Computed values

According to DFT-r2SCAN, a sheet of VSnS4 (P2/m) (2 layers) has a density of states within about 0.2 eV of the Fermi level of 0.264 states/eV per atom, a spin polarisation near the Fermi level of 82.17 % and a largest spin moment on one atom of 1.001 μB.